When Ra2AsI in R-3m, #166 (uniaxial strain ε = -3% along [11-20]) is calculated with r2SCAN, the strain energy is 4.306 meV per atom and the σ (uniaxial, tension positive) is -0.992 GPa. We ran PET-OMAD-S (machine-learned potential) on W2B in I4/mcm, #140 (uniaxial strain ε = +4.5% along [100]) and found that its strain energy is 28.31 meV per atom and its σ (uniaxial, tension positive) is 16.30 GPa. When rutile GeO2 in P42/mnm (+1.8% shear strain between [001] and [100]) is calculated with rigid-ion Morse (force field), the strain energy is 1.606 meV per atom and the shear stress is 3.042 GPa. When K2Tl3InBr6 in C2, #5 (+0.5% (001) biaxial strain) is calculated with r2SCAN, the strain energy is 0.089 meV per atom and the average in-plane stress (tensile positive) is 0.078 GPa. When AlB2N3 in Imm2 (+1% biaxial strain in the (010) plane) is calculated with r2SCAN, the strain energy is 2.859 meV per atom and the average in-plane stress (tensile positive) is 6.743 GPa. When tetragonal SiS2 in I-42d (-4.5% uniaxial strain along [001], other dimensions held) is calculated with PBEsol, the strain energy is 7.655 meV per atom and the σ (uniaxial, tension positive) is -2.285 GPa. When Li2O in Fm-3m, #225 (uniaxial [001] strain of +1%, laterally clamped) is calculated with PBEsol+D3(BJ), the strain energy is 0.498 meV per atom and the σ (uniaxial, tension positive) is 2.054 GPa. When K2ScSbTe3S in Pm, #6 (uniaxial strain ε = +1.2% along [001]) is calculated with PBEsol, the strain energy is 0.564 meV per atom and the σ (uniaxial, tension positive) is 0.486 GPa. We ran rVV10 on α-GaTe (uniaxial strain ε = +4.5% along [010]) and found that its strain energy is 9.369 meV per atom and its σ (uniaxial, tension positive) is 2.050 GPa. We ran PBEsol on Hg2Mg2Se3Te in P-4m2, #115 (+1.6% biaxial (100) strain at constant perpendicular cell length) and found that its strain energy is 4.504 meV per atom and its average in-plane stress (tensile positive) is 1.542 GPa. We ran r2SCAN on alpha-GeTe (applied [0001]–[1-100] shear of +2.25%) and found that its strain energy is 1.169 meV per atom and its shear stress is 0.615 GPa. When fcc Cu (+1.5% biaxial (110) strain at constant perpendicular cell length) is calculated with r2SCAN (remark: doubtful: two programs disagree under PBEsol), the strain energy is 5.982 meV per atom. We ran r2SCAN+rVV10 on tetragonal scheelite BiVO4 (+3% biaxial (110) strain at constant perpendicular cell length) and found that its strain energy is 19.99 meV per atom and its average in-plane stress (tensile positive) is 6.842 GPa. We ran rVV10 on SnGe3Se3Te in Pm, #6 (-2.4% (001) biaxial strain) and found that its strain energy is 7.096 meV per atom and its average in-plane stress (tensile positive) is -1.768 GPa. We ran Stillinger-Weber (force field) on wurtzite CdS (uniaxial [11-20] strain of +2%, laterally clamped) and found that its strain energy is 3.578 meV per atom and its σ (uniaxial, tension positive) is 2.282 GPa. We ran PBEsol+D3(BJ) on ordered Mg0.5Zn0.5S in R3m, #160 (-1.5% (0001) biaxial strain) and found that its strain energy is 3.420 meV per atom and its average in-plane stress (tensile positive) is -1.935 GPa.